Simulation summary

## amorphous In-Ga-O with In:Ga = 3:1, 12 non-hydroxyl O atoms (those within 4 Å of the defect) at interstitial H (charge -1; as a hydroxyl; nearest metals In at 2.3 Å, In at 2.4 Å, In at 2.7 Å, In at 2.9 Å and In at 2.9 Å)
r²SCAN results
remark: not checked against measurements; a learned potential made the glass; metals trap two of the electrons, and in HSE06 such forms are almost never as stable as charge +1; without the cell's charged background, about 0.2 eV higher per unit of positive charge
mean O 1s binding energy shift in the initial-state approximation, relative to the same atoms without the defect: -0.17 eV

## amorphous In-Ga-O with In:Ga = 1:5, 12 O atoms (those within 4 Å of the defect) at an O vacancy (charge +2; the missing O was bonded to 4 Ga; nearest metals Ga at 2.2 Å, Ga at 2.3 Å, Ga at 3.1 Å, Ga at 3.1 Å and Ga at 3.1 Å)
r²SCAN results
remark: not checked against measurements; a learned potential made the glass; includes a lasting rearrangement of the glass; without the cell's charged background, about 0.2 eV higher per unit of positive charge
mean O 1s binding energy shift in the initial-state approximation, relative to the same atoms without the defect: 0.05 eV

## low-density a-InGaZnO4 (ρ = 5.24 g/cm³), 8 O atoms (those within 4 Å of the defect) at an O vacancy (charge 0; the missing O was bonded to 2 Ga and 1 Zn; nearest metals Ga at 1.3 Å, Ga at 1.5 Å, Zn at 3.1 Å, Ga at 3.9 Å and In at 3.9 Å)
r²SCAN results
remark: not checked against measurements; a learned potential made the glass
mean O 1s binding energy shift in the initial-state approximation, relative to the same atoms without the defect: -0.04 eV

## amorphous phase of In-Ga-Zn-O with 1:1:2 cation stoichiometry, 14 O atoms (those within 4 Å of the defect) at an O vacancy holding two H (charge 0; as two H on metals; the missing O was bonded to 1 In, 1 Ga and 2 Zn; nearest metals In at 2.1 Å, Zn at 2.1 Å, Zn at 2.1 Å, Ga at 2.5 Å and Zn at 3.4 Å)
r²SCAN results
remark: not checked against measurements; a learned potential made the glass
mean O 1s binding energy shift in the initial-state approximation, relative to the same atoms without the defect: 0.10 eV

## amorphous In-Ga-O with In:Ga = 2:1, 12 non-hydroxyl O atoms (those within 4 Å of the defect) at interstitial H (charge -1; as a hydroxyl; nearest metals In at 2.4 Å, In at 2.5 Å, In at 2.5 Å, In at 2.9 Å and Ga at 3.2 Å)
r²SCAN results
remark: not checked against measurements; a learned potential made the glass; it may ionize in a larger cell; metals trap two of the electrons, and in HSE06 such forms are almost never as stable as charge +1; includes a lasting rearrangement of the glass; without the cell's charged background, about 0.2 eV higher per unit of positive charge
mean O 1s binding energy shift in the initial-state approximation, relative to the same atoms without the defect: 0.02 eV

## amorphous In-Ga oxide (In:Ga = 1:2), 15 O atoms (those within 4 Å of the defect) at an O vacancy (charge 0; the missing O was bonded to 3 In and 1 Ga; nearest metals In at 1.7 Å, Ga at 2.1 Å, In at 2.3 Å, In at 2.4 Å and Ga at 3.0 Å)
r²SCAN results
remark: not checked against measurements; a learned potential made the glass
mean O 1s binding energy shift in the initial-state approximation, relative to the same atoms without the defect: 0.18 eV

## amorphous In-Ga-Zn oxide (In:Ga:Zn = 10:1:1), 10 non-hydroxyl O atoms (those within 4 Å of the defect) at interstitial H (charge +1; as a hydroxyl; nearest metals In at 2.7 Å, In at 2.7 Å, In at 2.7 Å, In at 3.2 Å and In at 3.2 Å)
r²SCAN results
remark: not checked against measurements; a learned potential made the glass; the structure isn't a minimum in HSE06; without the cell's charged background, about 0.2 eV higher per unit of positive charge
mean O 1s binding energy shift in the initial-state approximation, relative to the same atoms without the defect: 0.14 eV

## amorphous Ga-Zn oxide (Ga:Zn = 5:1), 11 O atoms (those within 4 Å of the defect) at an O vacancy (charge 0; the missing O was bonded to 3 Ga; nearest metals Ga at 1.5 Å, Ga at 1.8 Å, Ga at 2.4 Å, Zn at 3.2 Å and Ga at 3.5 Å)
r²SCAN results
remark: not checked against measurements; a learned potential made the glass
mean O 1s binding energy shift in the initial-state approximation, relative to the same atoms without the defect: 0.00 eV

## amorphous phase of In-Ga-Zn-O with 4:1:1 cation stoichiometry, 12 O atoms (those within 4 Å of the defect) at an O vacancy (charge 0; the missing O was bonded to 4 In; nearest metals In at 1.8 Å, In at 2.1 Å, In at 2.2 Å, In at 2.8 Å and In at 3.5 Å)
r²SCAN results
remark: not checked against measurements; a learned potential made the glass; includes a lasting rearrangement of the glass
mean O 1s binding energy shift in the initial-state approximation, relative to the same atoms without the defect: -0.04 eV

## amorphous phase of In-Ga-Zn-O with 5:1:6 cation stoichiometry, 13 O atoms (those within 4 Å of the defect) at an O vacancy (charge 0; the missing O was bonded to 1 In, 1 Ga and 2 Zn; nearest metals Ga at 1.4 Å, Zn at 1.6 Å, Zn at 1.7 Å, In at 2.7 Å and Zn at 3.3 Å)
r²SCAN results
remark: not checked against measurements; a learned potential made the glass
mean O 1s binding energy shift in the initial-state approximation, relative to the same atoms without the defect: 0.01 eV

## amorphous In-Zn-O with In:Zn = 2:1, 12 O atoms (those within 4 Å of the defect) at interstitial H (charge -1; as H on metal; nearest metals Zn at 1.7 Å, In at 1.9 Å, In at 2.7 Å, In at 3.1 Å and In at 3.2 Å)
r²SCAN results
remark: not checked against measurements; a learned potential made the glass; usually not the lowest form at this charge; without the cell's charged background, about 0.2 eV higher per unit of positive charge
mean O 1s binding energy shift in the initial-state approximation, relative to the same atoms without the defect: -0.13 eV

## amorphous In-Ga-O with In:Ga = 1:1, 11 non-hydroxyl O atoms (those within 4 Å of the defect) at interstitial H (charge -1; as a hydroxyl; nearest metals Ga at 2.5 Å, In at 2.5 Å, In at 2.7 Å, In at 2.7 Å and In at 2.8 Å)
r²SCAN results
remark: not checked against measurements; a learned potential made the glass; it may ionize in a larger cell; metals trap two of the electrons, and in HSE06 such forms are almost never as stable as charge +1; includes a lasting rearrangement of the glass; without the cell's charged background, about 0.2 eV higher per unit of positive charge
mean O 1s binding energy shift in the initial-state approximation, relative to the same atoms without the defect: 0.27 eV

## amorphous In-Zn-O with In:Zn = 1:5, 10 O atoms (those within 4 Å of the defect) at interstitial H (charge -1; as H on metal; nearest metals Zn at 1.7 Å, Zn at 1.7 Å, Zn at 1.7 Å, Zn at 3.3 Å and Zn at 3.4 Å)
r²SCAN results
remark: not checked against measurements; a learned potential made the glass; usually not the lowest form at this charge; without the cell's charged background, about 0.2 eV higher per unit of positive charge
mean O 1s binding energy shift in the initial-state approximation, relative to the same atoms without the defect: -0.16 eV

## amorphous In-Zn-O with In:Zn = 1:3, 12 O atoms (those within 4 Å of the defect) at an O vacancy (charge 0; the missing O was bonded to 4 Zn; nearest metals Zn at 1.6 Å, Zn at 1.8 Å, Zn at 1.9 Å, Zn at 2.1 Å and Zn at 3.5 Å)
r²SCAN results
remark: not checked against measurements; a learned potential made the glass
mean O 1s binding energy shift in the initial-state approximation, relative to the same atoms without the defect: 0.15 eV

## amorphous phase of In-Ga-Zn-O with 2:3:1 cation stoichiometry, 12 O atoms (those within 4 Å of the defect) at interstitial H (charge -1; as H on metal; nearest metals Ga at 1.5 Å, Ga at 2.5 Å, Ga at 2.7 Å, In at 2.9 Å and In at 3.2 Å)
r²SCAN results
remark: not checked against measurements; a learned potential made the glass; usually not the lowest form at this charge; without the cell's charged background, about 0.2 eV higher per unit of positive charge
mean O 1s binding energy shift in the initial-state approximation, relative to the same atoms without the defect: -0.13 eV

## amorphous phase of In-Ga-Zn-O with 1:4:1 cation stoichiometry, 12 O atoms (those within 4 Å of the defect) at an O vacancy (charge +2; the missing O was bonded to 1 In and 3 Ga; nearest metals Ga at 2.1 Å, Ga at 2.2 Å, Ga at 2.3 Å, In at 2.5 Å and Ga at 3.1 Å)
r²SCAN results
remark: not checked against measurements; a learned potential made the glass; includes a lasting rearrangement of the glass; without the cell's charged background, about 0.2 eV higher per unit of positive charge
mean O 1s binding energy shift in the initial-state approximation, relative to the same atoms without the defect: 0.25 eV